Computed values

compound; space group; functional; result
monoclinic Ca5P8; C2/m, no. 12; r2SCAN meta-GGA; "elastic constant (C44) 42.7 GPa; elastic constant (C55) 45.9 GPa; elastic constant (C66) 41.7 GPa; elastic constant (C15) -5.5 GPa; elastic constant (C25) 11.3 GPa; elastic constant (C35) 1.1 GPa"
orthorhombic YRhGa2; Cmcm, no. 63; r2SCAN meta-GGA; "elastic constant (C44) 52.7 GPa; elastic constant (C55) 74.5 GPa; elastic constant (C66) 4.2 GPa"
Cs2Sc2Sb2S; I4/mmm; r2SCAN+rVV10; "elastic constant (C11) 94.8 GPa; elastic constant (C12) 22.2 GPa; elastic constant (C13) 7.3 GPa; elastic constant (C33) 37.0 GPa; elastic constant (C44) 6.1 GPa; elastic constant (C66) 35.2 GPa"
ErWC2; Pnma; r2SCAN meta-GGA; "elastic constant (C11) 409 GPa; elastic constant (C12) 135 GPa; elastic constant (C13) 149 GPa; elastic constant (C22) 335 GPa; elastic constant (C23) 152 GPa; elastic constant (C33) 408 GPa"